DFT results

InGaZnO₄ (amorphous, low density, 5.53 g/cm³), Ga atom (neighbours O at 1.83, 1.83 and 1.86 Å; H at 1.63 Å; nearest metal Zn at 3.09 Å; 1.63 Å from the defect) at an O vacancy holding two H (charge 0; as two H on metals; the missing O was bonded to 1 Ga and 2 Zn; nearest metals Zn at 1.7 Å, Ga at 2.2 Å, Zn at 2.6 Å, Zn at 3.3 Å and Ga at 3.7 Å) by LAK on r2SCAN geometries (remark: such values missed their lab check; a learned potential made the glass; includes a lasting rearrangement of the glass) -> ⁷¹Ga quadrupole coupling C_Q (eQV_zz/h) 7.2 MHz, quadrupolar asymmetry 0.83
Ga₂O₃ in the amorphous state, Ga atom (bonded to 4 O; 2.94 Å from the defect) at interstitial H (charge -1; as a hydroxyl; nearest metals Ga at 2.4 Å, Ga at 2.5 Å, Ga at 2.5 Å, Ga at 2.6 Å and Ga at 2.9 Å) by LAK on r2SCAN geometries (remark: such values missed their lab check; a learned potential made the glass; metals trap two of the electrons, and in HSE06 such forms are almost never as stable as charge +1) -> ⁷¹Ga quadrupole coupling C_Q (eQV_zz/h) -15.0 MHz